r²SCAN run on KLaTe₂ [R-3m] finished: electronic permittivity = 5.66